M-type LuTaO4 in C2/c (at 5 GPa) was studied in HSE06@PBE, where its calculated lowest direct bandgap equals 6.161 eV. Within DFT-LDA, TiVSn₂S₈ in C2/m (remark: doubtful: it includes the strain energy of another functional's geometry) is found to have a formation energy per atom of -0.8 eV atom⁻¹. Mg₂Cd₃S₄Te in I-4m2 was studied in GGA-PBEsol, where its volume equals 25 A^3/atom. Within PET-MAD-S 1.6 (machine-learned potential), PdNiGeSi in Pmc21 (+2% biaxial strain in the (001) plane) is found to have a strain energy per atom of 5.820 meV per atom and a mean biaxial stress (tension positive) of 3.214 GPa. Within GGA-PBE, Nd₃Cr₂Si₇ in R-3m is found to have a volume of 18 A^3/atom. TiBi in P6₃/mmc was studied in PET-OMat-S (machine-learned potential) (remark: without LO-TO splitting), where its highest Γ-point phonon frequency equals 207 1/cm. Within r2SCAN meta-GGA, MnAl in Pm-3m (remark: doubtful) is found to have a volume of 14 A^3/atom. Sr₃NiFe₂O₆ in P4/mmm was studied in GGA-PBE, where its density of states within about 0.4 eV of the Fermi energy equals 0.547 states/eV per atom, its electron spin polarization in an energy window around EF equals -57.54 % and its largest single-site spin moment (m_max) equals 3.007 μB.